Relaxed structures from a DFT study of AlCl3 adsorbed on Al-terminated Al3Ta(110) precovered with 17.2 Al per nm²

They can include metastable forms and reference structures, such as a clean host or a free molecule. Learned potentials proposed many of the starting structures, and made any amorphous part.

A slab (Al91Cl3Ta18), relaxed in rev-vdW-DF2 with the first 48 atoms held:
112
Lattice="10.8783 0 0 -2.7196 12.8247 0 0 0 27.5" pbc="T T F"
Al 1.36 2.138 6
Al 4.079 2.138 6
Al 6.799 2.138 6
Al 9.518 2.138 6
Al -1.36 6.412 6
Al 1.36 6.412 6
Al 4.079 6.412 6
Al 6.799 6.412 6
Al -1.36 10.687 6
Al 1.36 10.687 6
Al 4.079 10.687 6
Al 6.799 10.687 6
Al 0 0 7.36
Ta 2.72 0 7.36
Al 5.439 0 7.36
Ta 8.159 0 7.36
Ta 0 4.275 7.36
Al 2.72 4.275 7.36
Ta 5.439 4.275 7.36
Al 8.159 4.275 7.36
Al 0 8.55 7.36
Ta 2.72 8.55 7.36
Al 5.439 8.55 7.36
Ta 8.159 8.55 7.36
Al 1.36 2.138 8.72
Al 4.079 2.138 8.72
Al 6.799 2.138 8.72
Al 9.518 2.138 8.72
Al -1.36 6.412 8.72
Al 1.36 6.412 8.72
Al 4.079 6.412 8.72
Al 6.799 6.412 8.72
Al -1.36 10.687 8.72
Al 1.36 10.687 8.72
Al 4.079 10.687 8.72
Al 6.799 10.687 8.72
Ta 0 0 10.079
Al 2.72 0 10.079
Ta 5.439 0 10.079
Al 8.159 0 10.079
Al 0 4.275 10.079
Ta 2.72 4.275 10.079
Al 5.439 4.275 10.079
Ta 8.159 4.275 10.079
Ta 0 8.55 10.079
Al 2.72 8.55 10.079
Ta 5.439 8.55 10.079
Al 8.159 8.55 10.079
Al 1.361 2.137 11.438
Al 4.082 2.139 11.445
Al 6.797 2.138 11.436
Al 9.517 2.136 11.436
Al 1.36 6.411 11.436
Al 4.077 6.413 11.429
Al 6.803 6.41 11.434
Al 9.515 6.407 11.438
Al -1.359 10.687 11.442
Al 1.363 10.691 11.442
Al 4.075 10.693 11.449
Al 6.797 10.688 11.441
Ta 2.729 0.001 12.74
Ta 8.152 0.004 12.729
Ta -0.002 4.267 12.724
Ta 2.719 8.549 12.741
Ta 8.155 8.548 12.746
Ta 5.446 4.292 12.763
Al -0.001 0.004 12.943
Al 8.163 4.254 12.949
Al -0.001 8.547 12.924
Al 5.437 8.556 12.906
Al 5.441 0.013 12.97
Al 2.718 4.263 12.952
Al 1.356 6.397 14.148
Al 4.082 6.43 14.139
Al 6.815 6.404 14.137
Al 1.361 2.126 14.168
Al 4.09 2.137 14.188
Al 6.802 2.144 14.161
Al 9.517 2.135 14.167
Al 9.515 6.383 14.17
Al -1.354 10.692 14.172
Al 1.373 10.69 14.173
Al 4.074 10.703 14.191
Al 6.795 10.694 14.175
Al 8.14 0.02 15.544
Al -0.001 4.266 15.535
Al 5.488 4.269 15.614
Al 2.705 8.505 15.566
Al 8.178 8.576 15.569
Al 0.066 12.786 15.56
Al 5.452 8.582 15.72
Al -0.004 8.515 15.795
Al 2.726 4.186 15.875
Al -2.706 12.806 15.87
Al 8.174 4.33 16.012
Al 2.781 12.603 16.152
Al 1.372 6.373 16.94
Al 4.069 6.361 16.868
Al 1.371 2.086 17.008
Al 4.115 2.053 16.996
Al 6.813 2.1 16.976
Al 9.531 2.131 16.997
Al -1.284 6.409 16.978
Al 1.293 10.571 17.01
Al -1.386 10.657 16.996
Al 6.766 10.692 16.98
Al 6.912 6.552 17.058
Al 4.068 10.399 17.216
Al 4.634 7.222 19.227
Cl 6.886 7.42 19.378
Cl 3.85 9.307 19.517
Cl 3.966 6.016 20.839

A slab (Al91Cl3Ta18), relaxed in rev-vdW-DF2 with the first 48 atoms held:
112
Lattice="10.8783 0 0 -2.7196 12.8247 0 0 0 27.5" pbc="T T F"
Al 1.36 2.138 6
Al 4.079 2.138 6
Al 6.799 2.138 6
Al 9.518 2.138 6
Al -1.36 6.412 6
Al 1.36 6.412 6
Al 4.079 6.412 6
Al 6.799 6.412 6
Al -1.36 10.687 6
Al 1.36 10.687 6
Al 4.079 10.687 6
Al 6.799 10.687 6
Al 0 0 7.36
Ta 2.72 0 7.36
Al 5.439 0 7.36
Ta 8.159 0 7.36
Ta 0 4.275 7.36
Al 2.72 4.275 7.36
Ta 5.439 4.275 7.36
Al 8.159 4.275 7.36
Al 0 8.55 7.36
Ta 2.72 8.55 7.36
Al 5.439 8.55 7.36
Ta 8.159 8.55 7.36
Al 1.36 2.138 8.72
Al 4.079 2.138 8.72
Al 6.799 2.138 8.72
Al 9.518 2.138 8.72
Al -1.36 6.412 8.72
Al 1.36 6.412 8.72
Al 4.079 6.412 8.72
Al 6.799 6.412 8.72
Al -1.36 10.687 8.72
Al 1.36 10.687 8.72
Al 4.079 10.687 8.72
Al 6.799 10.687 8.72
Ta 0 0 10.079
Al 2.72 0 10.079
Ta 5.439 0 10.079
Al 8.159 0 10.079
Al 0 4.275 10.079
Ta 2.72 4.275 10.079
Al 5.439 4.275 10.079
Ta 8.159 4.275 10.079
Ta 0 8.55 10.079
Al 2.72 8.55 10.079
Ta 5.439 8.55 10.079
Al 8.159 8.55 10.079
Al 1.358 2.141 11.446
Al 4.08 2.138 11.433
Al 6.797 2.134 11.433
Al 9.518 2.137 11.443
Al 1.362 6.412 11.431
Al 4.078 6.411 11.435
Al 6.803 6.407 11.439
Al 9.514 6.409 11.433
Al -1.359 10.69 11.444
Al 1.362 10.693 11.448
Al 4.077 10.69 11.443
Al 6.799 10.686 11.441
Ta 2.722 0.009 12.732
Ta 5.441 4.272 12.722
Ta 2.719 8.55 12.742
Ta 8.162 8.547 12.744
Ta 5.434 12.821 12.736
Ta -0.008 4.285 12.769
Al 8.151 4.249 12.949
Al 2.724 4.264 12.949
Al 5.44 8.544 12.922
Al 0.001 8.555 12.908
Al 5.44 0.007 12.964
Al 10.876 0.007 12.95
Al 1.358 6.429 14.145
Al 4.087 6.396 14.144
Al 9.5 6.402 14.13
Al 1.351 2.14 14.191
Al 4.083 2.132 14.156
Al 6.797 2.129 14.158
Al 9.509 2.134 14.183
Al 6.803 6.381 14.171
Al -1.36 10.691 14.178
Al 1.366 10.7 14.189
Al 4.071 10.688 14.178
Al 6.794 10.688 14.168
Al 5.436 4.232 15.534
Al 0.01 12.816 15.55
Al -0.053 4.296 15.624
Al 2.745 8.502 15.565
Al 8.141 8.564 15.569
Al 5.382 12.807 15.554
Al -0.011 8.568 15.719
Al 5.455 8.505 15.79
Al 2.716 4.191 15.87
Al 8.138 12.808 15.889
Al 8.129 4.302 15.998
Al 2.665 12.588 16.127
Al 1.378 6.37 16.877
Al 4.075 6.362 16.933
Al 1.337 2.102 17.025
Al 4.078 2.055 16.991
Al 6.763 2.07 16.968
Al 9.487 2.118 17
Al 6.73 6.388 16.972
Al 4.154 10.567 17.009
Al 6.832 10.648 16.995
Al -1.324 10.677 16.978
Al 9.402 6.531 17.059
Al 1.375 10.39 17.215
Al 0.815 7.223 19.236
Cl -1.438 7.397 19.381
Cl 1.584 9.316 19.524
Cl 1.488 6.025 20.854

A slab (Al91Cl3Ta18), relaxed in rev-vdW-DF2 with the first 48 atoms held:
112
Lattice="10.8783 0 0 -2.7196 12.8247 0 0 0 27.5" pbc="T T F"
Al 1.36 2.138 6
Al 4.079 2.138 6
Al 6.799 2.138 6
Al 9.518 2.138 6
Al -1.36 6.412 6
Al 1.36 6.412 6
Al 4.079 6.412 6
Al 6.799 6.412 6
Al -1.36 10.687 6
Al 1.36 10.687 6
Al 4.079 10.687 6
Al 6.799 10.687 6
Al 0 0 7.36
Ta 2.72 0 7.36
Al 5.439 0 7.36
Ta 8.159 0 7.36
Ta 0 4.275 7.36
Al 2.72 4.275 7.36
Ta 5.439 4.275 7.36
Al 8.159 4.275 7.36
Al 0 8.55 7.36
Ta 2.72 8.55 7.36
Al 5.439 8.55 7.36
Ta 8.159 8.55 7.36
Al 1.36 2.138 8.72
Al 4.079 2.138 8.72
Al 6.799 2.138 8.72
Al 9.518 2.138 8.72
Al -1.36 6.412 8.72
Al 1.36 6.412 8.72
Al 4.079 6.412 8.72
Al 6.799 6.412 8.72
Al -1.36 10.687 8.72
Al 1.36 10.687 8.72
Al 4.079 10.687 8.72
Al 6.799 10.687 8.72
Ta 0 0 10.079
Al 2.72 0 10.079
Ta 5.439 0 10.079
Al 8.159 0 10.079
Al 0 4.275 10.079
Ta 2.72 4.275 10.079
Al 5.439 4.275 10.079
Ta 8.159 4.275 10.079
Ta 0 8.55 10.079
Al 2.72 8.55 10.079
Ta 5.439 8.55 10.079
Al 8.159 8.55 10.079
Al 1.361 2.141 11.433
Al 4.078 2.138 11.432
Al 6.8 2.134 11.446
Al 9.519 2.138 11.444
Al -1.359 6.413 11.441
Al 1.362 6.409 11.443
Al 4.077 6.407 11.448
Al 6.798 6.41 11.443
Al -1.364 10.692 11.439
Al 1.361 10.688 11.435
Al 4.078 10.688 11.431
Al 6.803 10.691 11.433
Ta 2.717 0.003 12.721
Ta 0.005 4.279 12.737
Ta 5.437 4.266 12.732
Ta 2.72 8.55 12.741
Ta 8.155 8.553 12.744
Ta 5.447 12.815 12.769
Al 0.008 0.026 12.948
Al 5.435 0.01 12.948
Al 5.437 8.545 12.908
Al -0.001 8.555 12.922
Al 2.718 4.268 12.964
Al 8.161 4.268 12.95
Al 1.352 10.703 14.143
Al 4.081 10.671 14.145
Al 6.817 10.697 14.13
Al 1.362 2.145 14.157
Al 4.075 2.143 14.156
Al 6.807 2.134 14.191
Al 9.528 2.142 14.183
Al -1.355 6.411 14.168
Al 1.369 6.412 14.178
Al 4.073 6.399 14.189
Al 6.799 6.41 14.178
Al -1.363 10.719 14.171
Al 2.726 0.043 15.533
Al 5.432 4.284 15.549
Al 0.061 4.295 15.555
Al 8.177 8.537 15.57
Al 2.696 8.598 15.565
Al 5.494 12.803 15.624
Al 5.452 8.534 15.72
Al -0.015 8.596 15.791
Al 5.444 0.082 15.867
Al 8.183 4.292 15.887
Al -2.687 12.801 15.992
Al 2.778 4.514 16.131
Al 1.368 10.737 16.933
Al 4.064 10.731 16.876
Al 1.399 2.206 16.966
Al 4.085 2.219 16.989
Al 6.824 2.171 17.024
Al 9.553 2.158 17
Al 6.766 6.423 16.977
Al 1.289 6.536 17.012
Al 9.489 6.452 16.995
Al -1.288 10.716 16.971
Al 6.919 10.573 17.059
Al 4.067 6.713 17.216
Al 4.628 9.878 19.233
Cl 6.88 9.71 19.384
Cl 3.863 7.784 19.522
Cl 3.938 11.066 20.852

A slab (Al91Cl3Ta18), relaxed in rev-vdW-DF2 with the first 48 atoms held:
112
Lattice="10.8783 0 0 -2.7196 12.8247 0 0 0 27.5" pbc="T T F"
Al 1.36 2.138 6
Al 4.079 2.138 6
Al 6.799 2.138 6
Al 9.518 2.138 6
Al -1.36 6.412 6
Al 1.36 6.412 6
Al 4.079 6.412 6
Al 6.799 6.412 6
Al -1.36 10.687 6
Al 1.36 10.687 6
Al 4.079 10.687 6
Al 6.799 10.687 6
Al 0 0 7.36
Ta 2.72 0 7.36
Al 5.439 0 7.36
Ta 8.159 0 7.36
Ta 0 4.275 7.36
Al 2.72 4.275 7.36
Ta 5.439 4.275 7.36
Al 8.159 4.275 7.36
Al 0 8.55 7.36
Ta 2.72 8.55 7.36
Al 5.439 8.55 7.36
Ta 8.159 8.55 7.36
Al 1.36 2.138 8.72
Al 4.079 2.138 8.72
Al 6.799 2.138 8.72
Al 9.518 2.138 8.72
Al -1.36 6.412 8.72
Al 1.36 6.412 8.72
Al 4.079 6.412 8.72
Al 6.799 6.412 8.72
Al -1.36 10.687 8.72
Al 1.36 10.687 8.72
Al 4.079 10.687 8.72
Al 6.799 10.687 8.72
Ta 0 0 10.079
Al 2.72 0 10.079
Ta 5.439 0 10.079
Al 8.159 0 10.079
Al 0 4.275 10.079
Ta 2.72 4.275 10.079
Al 5.439 4.275 10.079
Ta 8.159 4.275 10.079
Ta 0 8.55 10.079
Al 2.72 8.55 10.079
Ta 5.439 8.55 10.079
Al 8.159 8.55 10.079
Al 1.364 2.14 11.444
Al 4.079 2.139 11.444
Al 6.799 2.138 11.433
Al 9.519 2.14 11.436
Al -1.361 6.413 11.434
Al 1.361 6.413 11.44
Al 4.077 6.413 11.446
Al 6.795 6.411 11.441
Al -1.356 10.685 11.444
Al 1.36 10.686 11.444
Al 4.08 10.687 11.435
Al 6.8 10.685 11.435
Ta 8.166 0 12.713
Ta -0.003 4.278 12.729
Ta 8.155 8.547 12.729
Ta 2.733 0.001 12.754
Ta 5.432 4.272 12.762
Ta 2.714 8.555 12.761
Al 0.01 0.002 12.938
Al 5.452 0.001 12.933
Al 8.156 4.276 12.936
Al -0.005 8.544 12.948
Al 5.436 8.545 12.939
Al 2.712 4.289 12.952
Al 6.798 2.107 14.149
Al 4.077 2.126 14.164
Al 9.517 2.146 14.16
Al 1.359 2.158 14.178
Al 1.356 6.418 14.175
Al 4.073 6.412 14.193
Al 6.793 6.406 14.18
Al 9.515 6.42 14.159
Al -1.358 10.674 14.18
Al 1.358 10.703 14.165
Al 4.077 10.718 14.153
Al 6.799 10.682 14.155
Al 0.003 4.291 15.545
Al 8.159 8.555 15.544
Al 5.423 12.822 15.515
Al 2.696 0.014 15.61
Al 5.429 4.253 15.614
Al 2.709 8.566 15.615
Al 10.843 0.014 15.841
Al 5.428 -0.001 15.929
Al 8.168 4.292 15.867
Al 5.444 8.53 15.876
Al -0.013 8.614 15.949
Al 2.705 4.258 15.963
Al 6.835 2.121 16.93
Al 4.114 10.7 16.936
Al 9.505 2.141 16.991
Al 1.305 2.155 16.974
Al -1.356 6.432 16.993
Al 1.351 6.431 17
Al 4.077 6.412 17.009
Al 6.806 6.413 17.004
Al -1.422 10.707 16.977
Al 6.784 10.693 16.983
Al 4.016 2.138 17.103
Al 1.3 10.716 17.112
Al 5.581 0.022 18.672
Cl 4.184 1.717 19.463
Cl 1.452 11.166 19.467
Cl 7.291 0.016 19.963

A slab (Al91Cl3Ta18), relaxed in rev-vdW-DF2 with the first 48 atoms held:
112
Lattice="10.8783 0 0 -2.7196 12.8247 0 0 0 27.5" pbc="T T F"
Al 1.36 2.138 6
Al 4.079 2.138 6
Al 6.799 2.138 6
Al 9.518 2.138 6
Al -1.36 6.412 6
Al 1.36 6.412 6
Al 4.079 6.412 6
Al 6.799 6.412 6
Al -1.36 10.687 6
Al 1.36 10.687 6
Al 4.079 10.687 6
Al 6.799 10.687 6
Al 0 0 7.36
Ta 2.72 0 7.36
Al 5.439 0 7.36
Ta 8.159 0 7.36
Ta 0 4.275 7.36
Al 2.72 4.275 7.36
Ta 5.439 4.275 7.36
Al 8.159 4.275 7.36
Al 0 8.55 7.36
Ta 2.72 8.55 7.36
Al 5.439 8.55 7.36
Ta 8.159 8.55 7.36
Al 1.36 2.138 8.72
Al 4.079 2.138 8.72
Al 6.799 2.138 8.72
Al 9.518 2.138 8.72
Al -1.36 6.412 8.72
Al 1.36 6.412 8.72
Al 4.079 6.412 8.72
Al 6.799 6.412 8.72
Al -1.36 10.687 8.72
Al 1.36 10.687 8.72
Al 4.079 10.687 8.72
Al 6.799 10.687 8.72
Ta 0 0 10.079
Al 2.72 0 10.079
Ta 5.439 0 10.079
Al 8.159 0 10.079
Al 0 4.275 10.079
Ta 2.72 4.275 10.079
Al 5.439 4.275 10.079
Ta 8.159 4.275 10.079
Ta 0 8.55 10.079
Al 2.72 8.55 10.079
Ta 5.439 8.55 10.079
Al 8.159 8.55 10.079
Al 1.355 2.134 11.433
Al 4.081 2.137 11.431
Al 6.798 2.136 11.435
Al 9.523 2.132 11.439
Al -1.36 6.411 11.441
Al 1.36 6.415 11.444
Al 4.082 6.418 11.448
Al 6.796 6.415 11.443
Al -1.361 10.687 11.444
Al 1.358 10.691 11.446
Al 4.08 10.687 11.432
Al 6.798 10.684 11.433
Ta 0.003 4.272 12.744
Ta 5.439 4.275 12.742
Ta 8.154 8.546 12.737
Ta 2.722 8.558 12.732
Ta 5.441 12.822 12.721
Ta 2.711 0.01 12.769
Al 2.721 4.28 12.908
Al 8.16 4.269 12.922
Al 2.724 12.814 12.949
Al 8.151 12.799 12.949
Al -0.003 8.557 12.95
Al 5.44 8.557 12.964
Al 1.342 2.127 14.129
Al 6.807 2.121 14.144
Al 4.077 2.154 14.145
Al 9.522 2.106 14.171
Al 1.36 6.415 14.178
Al 4.086 6.425 14.19
Al 6.79 6.412 14.179
Al 9.513 6.413 14.168
Al -1.369 10.683 14.183
Al 1.351 10.69 14.191
Al 4.083 10.682 14.156
Al 6.797 10.679 14.157
Al 2.729 8.541 15.549
Al 5.435 12.781 15.533
Al 2.666 0.022 15.624
Al 5.465 4.226 15.565
Al -0.017 4.289 15.569
Al 8.099 8.53 15.554
Al 2.709 4.292 15.719
Al 8.176 4.229 15.789
Al -0.023 8.532 15.888
Al 2.716 12.741 15.87
Al 10.848 0.025 15.999
Al 5.382 8.305 16.135
Al 4.098 2.094 16.877
Al 6.795 2.086 16.933
Al 9.45 2.112 16.972
Al 6.874 6.287 17.011
Al -1.327 6.372 16.994
Al 1.395 6.401 16.977
Al 4.077 10.603 16.99
Al 6.762 10.618 16.967
Al -1.393 10.666 17
Al 1.337 10.652 17.024
Al 1.243 2.254 17.058
Al 4.093 6.107 17.221
Al 3.531 2.946 19.234
Cl 1.279 3.119 19.378
Cl 4.301 5.039 19.523
Cl 4.208 1.76 20.858
